DFT results

Q: What does HSE06 on r2SCAN geometries give for an O atom (bonded to 1 In and 3 Zn at 1.93 to 2.11 Å) in amorphous In-Zn-O with In:Zn = 1:3 (defect-free, melt-quenched sample 1) (remark: such values missed their lab check; a learned potential made the glass)?
A: The nuclear quadrupole coupling constant C_Q of ¹⁷O is 4.68 MHz.

Q: What does r2SCAN on r2SCAN+rVV10 geometries give for a free-standing wurtzite (P6_3mc) AlN(10-10) slab with 6 cation layers (2 adsorbed HCl per face in a 2×1 cell (31 Å²)) (remark: not checked against measurements)?
A: The surface energy per unit area (mean of both faces, relative to the crystal and free HCl at 0 K) is -0.8 J/m^2, the relative energy (bulk P63mc wurtzite plus free HCl at 0 K set to zero) is -127.2 meV per cation and the ΔE_ads per HCl vs. the bare slab (exothermic if negative) is -3.118 eV.

Task: estimate the LAK on r2SCAN geometries result for an O atom (bonded to 1 In and 2 Ga; 3.19 Å from the defect) at an O vacancy (charge 0; the missing O was bonded to 1 In, 1 Ga and 2 Zn; nearest metals In at 1.6 Å, Zn at 1.8 Å, Ga at 2.3 Å, Zn at 2.8 Å and Ga at 3.4 Å) in amorphous InGaZnO4 (cooled at 270 K/ps) (remark: such values missed their lab check; a learned potential made the glass).
Answer: nuclear quadrupole coupling constant C_Q of ¹⁷O 4.35 MHz

Q: What does PBEsol on r2SCAN geometries give for shear displacement of 1/3[-12-10] across the (10-11) slip plane in Y in P6_3/mmc (remark: not checked against measurements)?
A: The unstable stacking fault energy γ_usf with relaxation only normal to the slip plane is 438 mJ/m².

Task: estimate the HSE06 ΔSCF on r2SCAN+rVV10 geometries result for a Ru atom (in O3Ru; bonded to 3 O, and to 2 Si of the surface) of reacted RuO4 (split into O2Ru (on Si) and 2 × O (on Si)) on Si(100)-(2×1):H with H–Si–Si–H dimers (coverage = 0.85/nm2) (remark: its lab check passed, but had no case like this; its calibration, in a metal, may not carry over; other products may be lower; less sure, as electrons probably drifted into a level that the hole pulls down; less sure for a transition metal in a compound).
Answer: binding energy Eb of the ruthenium 3d5/2 level with respect to the vacuum level of the surface without adsorbates (calibrated to one measured line) 284.40 eV

Task: estimate the ωB97X-D3(BJ) result for an intermediate minimum on the potential energy surface for the gas-phase ligand exchange TiI4 + AlH(CH3)2 → TiHI3 + Al(CH3)2I (singlet, both breaking and forming bonds present).
Answer: Al-I internuclear distance for the bond formed in going from reactants to products 2.63 Å and MBO of the Al–I bond that forms in the reaction 0.54

Task: estimate the HSE06 hybrid DFT result for an aluminum–nitrogen defect pair (Al_{Si}–N_{O}) in α-quartz SiO2 (charge state 0, total spin 1, approximate point group C1).
Answer: spin population summed over all Al atoms 0.00 electrons, spin population summed over all N atoms 1.80 electrons, spin population summed over all O atoms 0.19 electrons and spin population summed over all Si atoms 0.01 electrons

Task: estimate the scalar-relativistic r2SCAN result for a free pair of neutral iron and antimony atoms (positive sign corresponds to δ+ on Sb, lowest electronic state obtained).
Answer: μ(R = 2.2 Å) -3.03 D

Task: estimate the r2SCAN meta-GGA result for an oxygen–oxygen defect pair (O_{C}–O_{C}) in diamond (C) (most favourable atomic arrangement for each defect charge).
Answer: (2+/+) double donor level above the valence band 0.96 eV, pressure coefficient of ε(+2/+1) − EV 9 meV/GPa and pressure coefficient of EC − ε(+2/+1) -4 meV/GPa

Task: estimate the ωB97M-V/SMD//B3LYP-D4 with no outer waters result for the aqueous [Cu(C2H4NO2)(OH)(H2O)2] complex (square pyramidal, doublet, ligand bound by 1 amine N and 1 carboxyl O; ligand, in any protonation state: glycinate).
Answer: q_IAO(Cu) 1.38 e, intrinsic atomic orbital charge on the glycinate ligand -0.71 e, average net charge per water ligand from IAO population analysis 0.06 e, IAO charge on the hydroxide ligand -0.78 e, q_IAO(most positive H) 0.434 e and unpaired spin population on the Cu atom 0.71

Q: What does RPBE give for a single W adatom on Mo(110) with Co in a quarter of its top layer (remark: not checked against measurements; the added element's arrangement is assumed)?
A: The lowest-barrier direction's hop activation energy is 1.148 eV and the barrier for replacement of a surface-layer atom by the adatom (exchange process) is 1.113 eV.

Q: What does r2SCAN-D4//ωB97X-D3(BJ) give for electron-impact cracking of RuHF gas to RuH⁺ + F + 2e⁻ (remark: not checked against measurements; a ground state's spin is unsure)?
A: The 0 K thermochemical threshold energy is 12.86 eV.